Computed values

monoclinic Au6Ag2In (C2/m, monoclinic) by PET-OMAD-S (machine-learned potential) (remark: without LO-TO splitting) => highest zone-center phonon frequency 147 cm-1
ScU3Co6Ge2 (P3m1) by PBEsol+SOC => net magnetic moment 0.10 μB/atom